[WC] Ni3PdPt2Si3 (Amm2): electronic density of states near the Fermi level (within about 0.4 eV) = 0.271 states/eV per atom
[r2SCAN] Hg2K (No. 74): electronic density of states near the Fermi level (within about 0.2 eV) = 0.504 states/eV per atom
[PBE] zincblende CdO, (110) facet, 10.8 Å film: ionization potential = 5.65 eV
[PBEsol] NaAgCo2O4 (P-1) (remark: doubtful: it relaxed to a cell whose proportions differ from the given one's by over 8%): hole effective mass mh* harmonically averaged over directions = 3.304 m0